First-principles data

Ba2HfSe3S in Immm, No. 71 / r2SCAN+rVV10 / K/G: 1.94 / longitudinal speed of sound: 4.09 km s⁻¹ / shear wave velocity: 2.26 km s⁻¹ / average speed of sound: 2.52 km s⁻¹ / characteristic Debye temperature Θ: 242 K / minimum lattice thermal conductivity: 0.50 W m⁻¹ K⁻¹
Ni2MnF6 in P-31m, No. 162 / r2SCAN+U / K/G: 2.64 / longitudinal speed of sound: 5.84 km s⁻¹ / shear wave velocity: 2.93 km s⁻¹ / average speed of sound: 3.29 km s⁻¹ / characteristic Debye temperature Θ: 432 K / minimum lattice thermal conductivity: 1.3 W m⁻¹ K⁻¹
La2US5 in Pnma / r²SCAN / K/G: 1.90 / longitudinal speed of sound: 4.55 km s⁻¹ / shear wave velocity: 2.53 km s⁻¹ / average speed of sound: 2.82 km s⁻¹ / characteristic Debye temperature Θ: 292 K / minimum lattice thermal conductivity: 0.65 W m⁻¹ K⁻¹
Ti4InAlN2 in P-6m2, No. 187 / r²SCAN (remark: metallic, and in good metals electrons carry most of the heat) / K/G: 1.42 / longitudinal speed of sound: 7.54 km s⁻¹ / shear wave velocity: 4.55 km s⁻¹ / average speed of sound: 5.03 km s⁻¹ / characteristic Debye temperature Θ: 626 K / minimum lattice thermal conductivity: 1.6 W m⁻¹ K⁻¹